Within r²SCAN+rVV10, alpha-GeSe (Pnma) (remark: doubtful: it includes the strain energy of another functional's geometry) is found to have an E − E(R3m) of -15.96 meV/atom.
Within PET-OMAD-S (machine-learned potential), Ge3S2Se (P-3m1) is found to have an elastic constant C44 of 59.47 GPa.
LaAg3Si2 (P6/mmm) was studied in PBE, where its ΔEf equals -0.1 eV per atom.
TiCrC2 (R-3m) (-2.4% axial strain in the [0001] direction) was studied in PBEsol, where its D(E) averaged from about 0.2 eV below to about 0.2 eV above EF equals 0.531 states/eV per atom, its ⟨vF⟩ equals 2.805 10⁵ m/s, its E(ε) − E(0) equals 8.090 meV/atom and its σ (uniaxial, tension positive) equals -11.85 GPa.
Within PBE, BiSeCl (Pnma) (at 1.5 GPa) is found to have a lattice parameter a of 13.09 Å, a unit-cell edge length b of 4.091 Å, a lattice parameter c of 6.915 Å, a crystal density of 5.803 g/cm^3, an average nearest-neighbor distance of 2.862 Å and a min. Bi–1NN distance of 2.836 Å.
ordered Mg0.5Zn0.5Te (R3m) was studied in MACE-MPA-0+D3(BJ) (machine-learned potential), where its ΔEf equals -0.6 eV per atom.
Within EAM (force field), FeAuNi2 (R-3m) is found to have a softest optical mode frequency at q = 0 (negative if unstable) of 55.70 cm^-1.
InScN2 (P3m1) was studied in PBE (remark: without LO-TO splitting), where its highest-frequency Γ mode without LO–TO splitting equals 550 cm^-1.
ordered Ta0.75Nb0.25W0.25Mo0.75 (Cmm2) (ε_biax = +0.5% in the (001) plane) was studied in PBE, where its longest Nb–X distance (X = first-shell neighbor) equals 2.839 Å and its out-of-plane strain normal to (001) equals -0.505 %.
A sheet of RuFeBr6 (+1.6% biaxial strain in its plane) was studied in PBE, where its magnetic moment equals 0.8 μB/atom.
double perovskite La2CrFeO6 (R-3) (-2% uniaxial strain along [0001]) was studied in PBE (remark: not the ground state), where its average lateral strain equals 0.537 %.
cotunnite (plumbous chloride) (Pnma) (ε_biax = +2.25% in the (010) plane) was studied in PBE, where its calculated minimum direct band gap equals 3.849 eV. As measured, unstrained PbCl2 (orthorhombic, Pnma) has a band gap of 4.86 eV (5 K, from n=1 and n=2 excitons, assumed hydrogenic, exciton series).
Within non-SCC DFTB (tight binding), silicon(IV) oxide (P6_222) is found to have an E − E(Pccn) of -9.88 meV/atom.
iron difluoride (P4_2/mnm) was studied in PBEsol, where its calculated energy band gap equals 0.2 eV.
Within PBEsol, arsenic (Pm-3m) is found to have a compression modulus of 91 GPa. Experiment gives As (R-3m) a bulk modulus of 63.1 GPa (298 K).
Within PBEsol, cobalt monoaluminide (P2/m) is found to have a magnetic moment of 0.2 μB/atom.